First-principles data

Compound	Symmetry	Case	Method	Remark	d(Ti–O) of the most stretched bond at tensile strain ε = 7.5% [Å]	d(Ti–O) of the most stretched bond at tensile strain ε = 10% [Å]	d(Ti–O) of the most stretched bond at tensile strain ε = 12.5% [Å]	d(Ti–O) of the most stretched bond at tensile strain ε = 15% [Å]	d(Ti–O) of the most stretched bond at tensile strain ε = 17.5% [Å]	d(Ti–O) of the most stretched bond at tensile strain ε = 20% [Å]
TiO2	I41/amd	anatase structure, in tension along [110], other stresses relaxed	DFT (r2SCAN)	past the first instability in r2SCAN	1.970	1.985	2.002	2.020	2.040	2.061